## Hf10MoWCu4 [Cmmm]
MACE-MPA-0 (machine-learned potential) results
remark: doubtful: it relaxed to a cell whose proportions differ from the given one's by over 8%
modulus of rigidity (Hill average): 24.75 GPa
E_Hill: 68.36 GPa
frequency of the highest optical mode at Γ in the computed cell: 125.5 cm-1
energy of mixing ΔE_mix (reference states: Hf5MoCu2 and Hf5WCu2, both in space group I4/mmm): -0.007 meV/atom
VRH Poisson's ratio: 0.381
aggregate compressional wave velocity V_P: 3.166 km/s

## Co4P4Te3Se [Pc]
SevenNet-0 (machine-learned potential) results
modulus of rigidity (Hill average): 34.38 GPa
E_Hill: 92.86 GPa
frequency of the highest optical mode at Γ in the computed cell: 336.0 cm-1
energy of mixing ΔE_mix (reference states: CoPSe and CoPTe, both in space group Pbca): 9.558 meV/atom
VRH Poisson's ratio: 0.350
aggregate compressional wave velocity V_P: 4.616 km/s

## intermetallic Sc2ZrCo3 [P4/mmm]
MACE-MPA-0 (machine-learned potential) results
modulus of rigidity (Hill average): 55.31 GPa
E_Hill: 143.9 GPa
C11: 218.1 GPa
C12: 76.27 GPa
C13: 70.45 GPa
C33: 211.8 GPa

## CdPbSeSn2Te3 [Pmmm]
DFT (PBEsol) results
modulus of rigidity (Hill average): 24.06 GPa
E_Hill: 62.19 GPa
VRH Poisson's ratio: 0.292
aggregate compressional wave velocity V_P: 3.381 km/s
polycrystalline transverse sound velocity: 1.832 km/s
Debye temperature (elastic): 197.0 K

## intermetallic Hf2TaAg [Ama2]
PET-OMAD-S (machine-learned potential) results
modulus of rigidity (Hill average): 51.39 GPa
E_Hill: 136.3 GPa
frequency of the highest optical mode at Γ in the computed cell: 202.3 cm-1
energy of mixing ΔE_mix (reference states: Ta3Ag and Hf3Ag, both in space group Pm-3n): 15.81 meV/atom
VRH Poisson's ratio: 0.327
aggregate compressional wave velocity V_P: 3.765 km/s

## CaIr4Zn8 [I4/mmm]
PET-OMat-S (machine-learned potential) results
modulus of rigidity (Hill average): 55.32 GPa
E_Hill: 143.9 GPa
C11: 224.8 GPa
C12: 35.62 GPa
C13: 79.82 GPa
C33: 255.0 GPa

## HgMoIr2 [P4/mmm]
PET-OMat-S (machine-learned potential) results
modulus of rigidity (Hill average): 75.81 GPa
E_Hill: 202.5 GPa
C11: 362.8 GPa
C12: 114.0 GPa
C13: 155.8 GPa
C33: 275.8 GPa

## Cd2Pb4Sn6Te10SeS [P1]
PET-MAD-S 1.6 (machine-learned potential) results
modulus of rigidity (Hill average): 14.01 GPa
E_Hill: 35.94 GPa
frequency of the highest optical mode at Γ in the computed cell: 196.0 cm-1
energy of mixing ΔE_mix (reference states: CdPb2Sn3Te5Se and CdPb2Sn3Te5S, both in space group Cm): -0.729 meV/atom
VRH Poisson's ratio: 0.283
aggregate compressional wave velocity V_P: 2.620 km/s

## BeZn2Se3 (beryllium zinc selenide) [P3m1]
HSE06 hybrid DFT results
modulus of rigidity (Hill average): 34.13 GPa
E_Hill: 87.51 GPa
C11: 115.0 GPa
C12: 43.18 GPa
C13: 37.52 GPa
C33: 136.8 GPa

## La3RhO7 (lanthanum rhodium oxide) [Cmcm]
MACE-MPA-0 (machine-learned potential) results
modulus of rigidity (Hill average): 48.00 GPa
E_Hill: 124.9 GPa
frequency of the highest optical mode at Γ in the computed cell: 539.7 cm-1
VRH Poisson's ratio: 0.301
aggregate compressional wave velocity V_P: 5.071 km/s
polycrystalline transverse sound velocity: 2.706 km/s

## TaNb2W2Si10 [Fmmm]
PET-OMat-S (machine-learned potential) results
modulus of rigidity (Hill average): 131.1 GPa
E_Hill: 317.8 GPa
VRH Poisson's ratio: 0.212
aggregate compressional wave velocity V_P: 6.770 km/s
polycrystalline transverse sound velocity: 4.091 km/s
Debye temperature (elastic): 554.1 K

## CaLaPTe [R3m]
SevenNet-0 (machine-learned potential) results
modulus of rigidity (Hill average): 25.09 GPa
E_Hill: 64.81 GPa
C11: 84.22 GPa
C12: 34.16 GPa
C13: 37.94 GPa
C33: 78.13 GPa

## GdPd2Si3 [P6/mmm]
PET-OMat-S (machine-learned potential) results
modulus of rigidity (Hill average): 40.40 GPa
E_Hill: 108.4 GPa
C11: 174.9 GPa
C12: 98.36 GPa
C13: 59.72 GPa
C33: 246.9 GPa

## AuBr2ClK2Rb2 [P2/m]
DFT-LDA results
modulus of rigidity (Hill average): 8.65 GPa
E_Hill: 22.90 GPa
energy of mixing ΔE_mix (reference states: Rb4AuBr2Cl and K4AuBr2Cl, both in space group P2/m): 5.634 meV/atom
VRH Poisson's ratio: 0.324
aggregate compressional wave velocity V_P: 2.901 km/s
polycrystalline transverse sound velocity: 1.482 km/s

## InGa7Al2As2Sb8 [Pm]
PET-OMat-S+D3(BJ) (machine-learned potential) results
modulus of rigidity (Hill average): 27.60 GPa
E_Hill: 70.14 GPa
frequency of the highest optical mode at Γ in the computed cell: 357.4 cm-1
energy of mixing ΔE_mix (reference states: In4AlAsSb4 and Ga4AlAsSb4, both in space group R3m): 8.660 meV/atom
VRH Poisson's ratio: 0.271
empirical Vickers hardness estimate: 4.167 GPa

## W4S6TeSe [Pm]
MACE-MPA-0+D3(BJ) (machine-learned potential) results
modulus of rigidity (Hill average): 29.96 GPa
E_Hill: 78.00 GPa
frequency of the highest optical mode at Γ in the computed cell: 424.2 cm-1
energy of mixing ΔE_mix (reference states: W2S3Se and W2S3Te, both in space group P2/m): 2.320 meV/atom
VRH Poisson's ratio: 0.302